Task: estimate the r²SCAN result for CdMn₃S₄ (space group Pmn2₁).
Answer: cell volume per atom 22.4 Å³ per atom